DFT results

ordered Hf0.5Zr0.5O2 (Pc, No. 7), aluminum-tantalum pair (Al_Zr–Ta_Hf), polar orthorhombic phase, Hf and Zr in alternate (001) planes, charge -2, atom: Ta with 6 O at 1.98 to 2.19 Å and 1 Zr at 2.91 Å, part of the defect by HSE06 ΔSCF on r²SCAN geometries (remark: such values missed their lab check, which had only other elements; the frozen core may make Ta's shifts 10 to 20% too large) → Ta 4f core-level binding energy shift relative to substitutional Ta on the Hf site in charge state +1 -2.89 eV
TiN(001)/a-Ta2O5/TiN(001) stack with 5.2 extra O atoms per nm², Ta atom (bonded to 5 O at 1.83 to 2.14 Å; 2.4 Å from the defect's centre; 3.3 Å into the amorphous Ta2O5 from the electrode's outer plane) at an O vacancy (1.9 Å into the amorphous Ta2O5 from the electrode's outer plane) in a stack by r²SCAN ΔSCF (remark: atoms' shifts narrowly missed their lab check; one small model of the interface; a lower structure may be missing; a final state screened by an electron from the metal, up to 1 eV under the poorly screened one; the shift's zero is unsure by a few tenths of an eV) → Ta 4f binding energy shift with respect to the average in defect-free amorphous Ta2O5 at 3–5.5 Å from the metal -0.29 eV